Calculations on the (0 0 1) facet of tetragonal Rh2WO6 [#136] (18.0 Å slab) with rev-vdW-DF2 yield an average DOS within approximately ±0.2 eV of the Fermi level of 0.440 states/eV per atom. With LDA, we obtain for hexagonal LiBa2CuP2 [#187] (remark: doubtful: the gap is so narrow that the bands may be inverted) a conduction-band effective mass of 0.49 m_e.